Within HSE06 ΔSCF, an O atom (bonded to 2 Si at 1.64 to 1.65 Å with an angle of 141°; 0.3 Å into the Si0.75Ge0.25 from the interface) in a stack of film of SiO2 on (001) Si0.75Ge0.25 fully strained to Si (remark: atoms' shifts narrowly missed their lab check; one small model of the interface; the alloy is an ordered stand-in; includes this model's interface dipole) is found to have an O 1s BE shift (reference: mean peak position inside the amorphous SiO2 film) of -1.36 eV.
An O atom (bonded to C, and to Cu of the surface) of intact adsorbed HCOOH on adsorbate-free Cu (111) facet (coverage = 1.14/nm2) was studied in PBEsol ΔSCF on r2SCAN+rVV10 geometries (remark: not checked against measurements), where its O 1s XPS chemical shift referenced to O bonded to C in the free HCOOH molecule after addition of the adsorbate-free surface's work function equals -1.81 eV.
An O atom (of a hydroxyl; neighbours Zn at 2.20 Å (which has 4 O), In at 2.21 Å (5 O), In at 2.26 Å (5 O); H at 0.975 Å; 0.97 Å from the defect) at interstitial H (charge +1; as a hydroxyl; nearest metals Zn at 2.6 Å, In at 2.6 Å, In at 2.7 Å, Zn at 2.9 Å and Zn at 3.1 Å) in amorphous InGaZnO4 of low density (5.24 g/cm³) was studied in r2SCAN ΔSCF (remark: a learned potential made the glass; without the cell's charged background, about 0.2 eV higher per unit of positive charge), where its O 1s XPS binding energy shift vs. the mean over O atoms in the defect-free film equals 2.06 eV.
An O atom (of a hydroxyl; neighbours Ga at 1.98 Å (which has 4 O), Zn at 2.26 Å (5 O), In at 2.28 Å (6 O); H at 1.016 Å; 1.02 Å from the defect) at interstitial H (charge +1; as a hydroxyl; nearest metals Ga at 2.3 Å, Zn at 2.5 Å, In at 2.7 Å, Ga at 2.7 Å and Zn at 2.8 Å) in amorphous InGaZnO_x (In/Ga/Zn molar ratio 2/1/1) was studied in r2SCAN ΔSCF (remark: a learned potential made the glass; without the cell's charged background, about 0.2 eV higher per unit of positive charge), where its O 1s XPS binding energy shift vs. the mean over O atoms in the defect-free film equals 1.42 eV.
Within PBEsol ΔSCF on r2SCAN geometries, C on Al's site next to F on O's site in alpha-Al2O3 in R-3c (charge 0, atom: O with 1 C at 1.52 Å and 3 Al at 1.95 to 2.10 Å, 1.5 Å from the defect) (remark: such values missed their lab check) is found to have an O 1s binding energy shift with respect to the pristine bulk of 0.83 eV.
Within HSE06 ΔSCF, an O atom (bonded to 1 H at 0.99 Å, 1 Zn at 2.04 Å and 2 In at 2.22 to 2.30 Å; bonded to the added H; 2.9 Å into the amorphous InGaZnO4 from the interface) at an O vacancy with added NH (charge +2; 1.4 Å into the amorphous InGaZnO4 from the interface) in a stack of a-Al2O3/a-InGaZnO4 stack (remark: atoms' shifts narrowly missed their lab check; one small model of the interface; includes a wider rearrangement of the stack; the passivant doesn't stay bonded at the defect) is found to have a defect-induced shift in the O 1s binding energy of the same atom of 1.73 eV.
An O atom (bonded to 1 S at 1.57 Å and 1 Si at 1.69 Å with an angle of 148°; 0.0 Å from the defect's centre; 0.3 Å into the amorphous SiO2 from the interface) at an O dangling bond (backed by one Si) (charge +1; 0.3 Å into the amorphous SiO2 from the interface) in a stack of amorphous SiO2 on monolayer MoS2 was studied in PBEsol ΔSCF on HSE06+D3(BJ) geometries (remark: atoms' shifts narrowly missed their lab check; one small model of the interface; atoms move off their sites), where its O 1s XPS peak shift toward higher binding energy from the average position inside the amorphous SiO2 before the defect is introduced equals 0.70 eV, its initial-state contribution to the O 1s core-level shift relative to the mean line position inside defect-free amorphous SiO2 equals 2.34 eV and its ΔBE(O 1s), final-state component, w.r.t. avg. BE inside defect-free a-SiO2 equals -1.64 eV.
Within PBEsol ΔSCF on r2SCAN+rVV10 geometries, an O atom (in C2H8HfInO3; bonded to H and Hf; accepting an H bond from O) of the adsorbed product of the step Hf-O-H* + InMe3 → Hf-O-InMe2* + CH4 (earlier: HfCl4 binds at O-H and loses Cl as HCl, then H2O replaces the grafted group's Cl with OH, releasing HCl (three times)) on α-cristobalite SiO2 (101) with silanol number α_OH = 4.9 nm⁻² (single silanols) (coverage = 0.61/nm2) (remark: not checked against measurements; the product may have lower forms) is found to have a XPS chemical shift of O 1s vs. O bonded to 2 H in H2O(g) of -2.20 eV.